DFT results

| Compound | Symmetry | Case | Theory | Remark | Result |
|---|---|---|---|---|---|
| rock salt MgO | - | boron-on-oxygen substitution | DFT-HSE06 | - | shortest B–Mg bond length, q = 0 2.22 angstrom; distance of the B atom from the lattice site, charge 0 0.00 angstrom; shortest B–Mg bond length, q = -2 2.12 angstrom; distance of the B atom from the lattice site, charge -2 0.00 angstrom |
| free-standing HfO2 slab (parent phase: tetragonal P42/nmc, orientation: (112), cation layers: 3) | - | indexed on a 3.6 × 3.6 × 5.2 Å cell, bare, held to its symmetry | r2SCAN+rVV10 | not checked against measurements; keeps its phase only while its symmetry is held | average bond distance in metal layer 1 counting inward from the surface (mean of top and bottom) 2.044 angstrom; average bond distance in metal layer 2 counting inward from the surface (mean of top and bottom) 2.029 angstrom |
| an isolated pair of neutral Sr and Re atoms | - | lowest electronic state found, relative to the separate atoms | scalar-relativistic Hartree-Fock | not checked against measurements; lacks spin-orbit coupling, which matters here | pair potential V(r) at r = 1.8 Å 10.33 eV; pair potential V(r) at r = 2 Å 6.096 eV; pair potential V(r) at r = 2.2 Å 4.137 eV; pair potential V(r) at r = 2.4 Å 2.787 eV; pair potential V(r) at r = 2.6 Å 1.798 eV |
| In1 P1 | No. 216 | As replacing In at the coherent twin interface with (111) twin plane, a rotation twin, charge 0 | r2SCAN (VASP) | not checked against measurements | ΔE_seg (site adjacent to the fault plane, nearest position, negative = segregation favored) -0.017 eV; E_seg at the most stable site near the fault, negative for binding -0.054 eV; change in the fault energy per 1% of sites (of the In sites, estimated for a dilute random solution) -0.8 mJ/m² |